Calculated properties

| formula | symmetry | case | theory | softest optical mode frequency at q = 0 (negative if unstable) [1/cm] |
|---|---|---|---|---|
| rutile SnO2 | - | - | LDA | 94.52 |
| NiPt2ZrSi4 | Pm | - | PBEsol | 56.93 |
| Hg3CdS2Se2 | P3m1 | - | PET-OMAD-S (machine-learned potential) | 18.14 |
| OsCaS3 | I4/mcm | - | MACE-MPA-0 (machine-learned potential) | -120.7 |
| NbNaS2 | P6_3/mmc | - | PET-OMAD-S (machine-learned potential) | 51.74 |
| WTe2 | - | freestanding sheet | revPBE | 117.6 |
| hcp Ru | P6_3/mmc | at 4 GPa | PBEsol | 199.5 |
| Mg4SeTe3 | P-4m2 | +1.5% biaxial strain in the (100) plane | PBE | 55.42 |